Task: estimate the r2SCAN + SOC result for electrons in β-KSiH3.
Answer: Seebeck coefficient at 900 K and a carrier concentration of 1e+18 cm⁻³ -725 uV/K, Seebeck coefficient at 900 K and a carrier concentration of 1e+19 cm⁻³ -528 uV/K, Seebeck coefficient at 900 K and a carrier concentration of 1e+20 cm⁻³ -338 uV/K and Seebeck coefficient at 900 K and a carrier concentration of 1e+21 cm⁻³ -176 uV/K

Q: What does HSE06 + SOC give for holes in wollastonite (CaSiO3) [P-1, #2] (remark: The holes are so heavy that they may hop rather than move in bands, which the calculation assumes)?
A: The Seebeck coefficient at 900 K and a carrier concentration of 1e+18 cm⁻³ is 831 uV/K, the Seebeck coefficient at 900 K and a carrier concentration of 1e+19 cm⁻³ is 633 uV/K, the Seebeck coefficient at 900 K and a carrier concentration of 1e+20 cm⁻³ is 435 uV/K and the Seebeck coefficient at 900 K and a carrier concentration of 1e+21 cm⁻³ is 238 uV/K.

Task: estimate the r2SCAN + SOC result for electrons in Zn3Sb2 [C2/m, #12] (remark: The undoped crystal's own electrons and holes change the coefficient by 10 μV/K or more up to 10¹⁹ per cm³ at 300 K, up to 10¹⁹ at 600 K and up to 10²⁰ at 900 K, and the second set's often at heavier doping and lower temperature too. Those values hang on the overlap, and on giving electrons and holes the same relaxation time. r2SCAN can close a real gap. HSE06 gives these bands no gap).
Answer: Seebeck coefficient at 900 K and a carrier concentration of 1e+18 cm⁻³ -42 uV/K, Seebeck coefficient at 900 K and a carrier concentration of 1e+19 cm⁻³ -47 uV/K, Seebeck coefficient at 900 K and a carrier concentration of 1e+20 cm⁻³ -71 uV/K and Seebeck coefficient at 900 K and a carrier concentration of 1e+21 cm⁻³ -96 uV/K

Q: What does r2SCAN + SOC give for electrons in wurtzite ZnO?
A: The Seebeck coefficient at 900 K and a carrier concentration of 1e+18 cm⁻³ is -434 uV/K, the Seebeck coefficient at 900 K and a carrier concentration of 1e+19 cm⁻³ is -243 uV/K and the Seebeck coefficient at 900 K and a carrier concentration of 1e+20 cm⁻³ is -93 uV/K.